| Formula | Space group | Case | Functional | Calculated band gap [eV] |
|---|---|---|---|---|
| rock salt HfC | #225 | under biaxial strain of -2.4% in the (001) plane, other dimensions fixed | r2SCAN meta-GGA | 0.00 |